{"compound": "amorphous InGaZnO4 of low density (4.75 g/cm³)", "system": "Zn atom (bonded to 3 O and 1 H; to 4 O without the defect; 1.97 Å from the defect) at an O vacancy holding two H (charge +2; as one H on metal and a hydroxyl; the missing O was bonded to 1 In and 3 Zn; nearest metals Zn at 1.9 Å, In at 1.9 Å, Zn at 2.0 Å, Zn at 3.1 Å and Zn at 3.2 Å)", "method": "r2SCAN meta-GGA", "remark": "not checked against measurements; a learned potential made the glass; without the cell's charged background, about 0.2 eV higher per unit of positive charge; with the core hole its sign may differ", "initial-state Zn 1s binding-energy shift (relative to its element's mean in the defect-free film) [eV]": 1.00, "initial-state Zn 1s binding-energy shift (relative to the same atom without the defect) [eV]": 0.79}